Calculated properties

Within DFT-r2SCAN, Mn6ZnGeN2 (P4/mmm) is found to have a μ0M of 0.012 T and an electron spin polarisation at εF of 6 %. Cr2TiSe6 (C2/m) was studied in r²SCAN+rVV10, where its μ0M equals 0.30 T and its electron spin polarisation at εF equals 47 %. Within r²SCAN+rVV10, C26H38N4NiO4 (P-1) is found to have a μ0M of 0.039 T. Sc4NiZn (F-43m) was studied in DFT-r2SCAN, where its μ0M equals 0.099 T and its electron spin polarisation at εF equals 12 %. Na2Cr2VTe6 (C2/m) was studied in r²SCAN+rVV10, where its μ0M equals 0.29 T and its electron spin polarisation at εF equals 59 %. Within r²SCAN+U+rVV10, Rb3Tl3CrBr8 (C2/m) is found to have a μ0M of 0.080 T. Within DFT-r2SCAN, MnScZr2S6 (R3) is found to have a μ0M of 0.22 T and an electron spin polarisation at εF of -96 %. CuCoV2O7 (P1) was studied in r²SCAN+U, where its μ0M equals 0.18 T.